DFT results

At the PBEsol level, the (1 1 0) full-Heusler caesium potassium antimonide surface (6.0 Å thick) shows a calculated direct band gap of 0.269 eV. Experiment gives bulk CsK2Sb (Fm-3m) a band gap of 1.0 eV.

According to HISS, a neutral Zr-on-Pd antisite (Zr_Pd) (site 5 of 5) in ZrPd14Au (space group P4/mmm) (32-atom simulation cell) has an average DOS within approximately ±0.4 eV of the Fermi level of 0.406 states/eV per atom.

At the PET-MAD-S 1.6+D3(BJ) (machine-learned potential) level, SnGe2Se6 (space group C2/c) shows a formation energy from the elements of -0.30 eV atom⁻¹.

According to HSE06, the neutral Rb vacancy (V_Rb) in RbMgBi (space group P4/nmm) (24-atom simulation cell) has a calculated largest energy gap near the Fermi level of 0.950 eV and a calculated E_LUMO − E_HOMO of 0.000 eV.